B4As3P (space group P63mc, No. 186)
functional: the study of doping limits (r²SCAN+rVV10, against HSE06's band edges)
p-type doping limit above the VBM: -1.26 eV
n-type doping limit below the conduction band minimum: -0.11 eV

Ga16Al15Si2As31 (space group P1)
functional: the study of doping limits (r²SCAN, against HSE06's band edges)
p-type doping limit above the VBM: 0.67 eV
n-type doping limit below the conduction band minimum: 0.70 eV
doping limit (lesser of n-type and p-type): 0.67 eV

Ba3O(O2)2 (space group I4mm, No. 107)
functional: the study of doping limits (r²SCAN, against HSE06's band edges)
p-type doping limit above the VBM: 0.23 eV

W2SeS3 (space group R3m)
functional: the study of doping limits (r²SCAN+rVV10, against HSE06's band edges)
p-type doping limit above the VBM: -1.51 eV
n-type doping limit below the conduction band minimum: -0.89 eV